1. ThGa3 in Pm-3m: DFT-r2SCAN density 8.58 g/cm³, energy above competing phases 94 meV/atom, cohesive energy 4.08 eV/atom, states at Fermi level 0.50 per eV per atom
2. GeNCl in Pmmn: r2SCAN+D4 static permittivity 15.4
3. MgNb2S4 in Pm: PET-OMAD rise of pressure for each kelvin at fixed volume and 300 K by a learned potential 2.55 MPa/K
4. HfSeS in P21/m: DFT-HSE06 computed least direct gap 1.69 eV
5. Sr3SnSeS3 in Pmn21: DFT-HSE06 computed band gap 0.81 eV
6. Ir2Pt2Be5 in I4/mmm: r2SCAN+rVV10 highest plasma frequency of any direction 6.68 eV, difference between the highest and the lowest plasma frequency 3.64 eV
7. cubic lithium zinc antimonide: HSE06, of the electrons alone, at long wavelengths birefringence 0.000, refractive index 3.730
8. MgRuAs in P4/nmm: DFT-r2SCAN net moment 0.00 μB per atom